crystal & space group & functional & result \\
\hline
CaBiVO5 & #2 & r2SCAN shifted to the HSE06 gap & n(0) 2.09; optical permittivity ε_opt 4.36; refractive index n (λ = 589 nm) 2.16; double refraction at long wavelengths 0.067; Δn at 589 nm 0.077; Abbe number V_d 22 \\
Cs2GdScSe4 & P-3m1 & r2SCAN+rVV10 shifted to the HSE06 gap & n(0) 2.37; optical permittivity ε_opt 5.60; refractive index n (λ = 589 nm) 2.56; double refraction at long wavelengths 0.098; Δn at 589 nm 0.157; photon energy at which the direct absorption coefficient reaches 1 μm⁻¹ 2.97 eV \\
lead copper vanadate hydroxide & #62 & r2SCAN shifted to the HSE06 gap & n(0) 2.12; optical permittivity ε_opt 4.48; refractive index n (λ = 589 nm) 2.18; double refraction at long wavelengths 0.083; Δn at 589 nm 0.087; Abbe number V_d 24 \\
CsBSe2 & #15 & r2SCAN+rVV10 shifted to the HSE06 gap & n(0) 2.10; optical permittivity ε_opt 4.41; refractive index n (λ = 589 nm) 2.17; double refraction at long wavelengths 0.196; Δn at 589 nm 0.222; Abbe number V_d 21 \\